crystal; theory; remark; result
amorphous Si88N12 at 2.424 g/cm³; DFT (r2SCAN); a learned potential made the glass; static relative permittivity εr 14.5
amorphous As40Ge29Te18S13; r²SCAN+rVV10; a learned potential made the glass; "volumetric mass density 4.842 g/cc; E 32.8 GPa; ⟨CN⟩ 2.99; average bond length 2.495 Å; formation energy 0.0239 eV/atom"
melt-quenched amorphous HfO2-La2O3-TiO2 (molar ratio 66.3:12.4:21.3); DFT (r2SCAN); a learned potential made the glass; static relative permittivity εr 20.9
amorphous Al33La30Hf28Zr9 oxide; r²SCAN+rVV10; a learned potential made the glass; "volumetric mass density 6.311 g/cc; E 116 GPa; cation coordination number (mean) 5.92; average bond length 2.179 Å; formation energy -3.59 eV/atom"
melt-quenched amorphous Si0.61B0.34Al0.05O1.36N0.3; r²SCAN with HSE06's shift; a learned potential made the glass; "calculated band gap energy by the Tauc method 6.45 eV; n(633 nm) 1.538"
melt-quenched amorphous In2O3-SnO2 (39.9 mol% In2O3, balance SnO2); r²SCAN with HSE06's shift; a learned potential made the glass; "calculated band gap energy by the Tauc method 2.08 eV; n(633 nm) 2.115"
melt-quenched amorphous MgO-HfO2-ZrO2 (molar ratio 45:31:24); r²SCAN with HSE06's shift; a learned potential made the glass; "calculated band gap energy by the Tauc method 5.55 eV; n(633 nm) 1.962"
amorphous Si64B28Ba8 oxynitride with 35% N; DFT (r2SCAN); a learned potential made the glass; static relative permittivity εr 6.25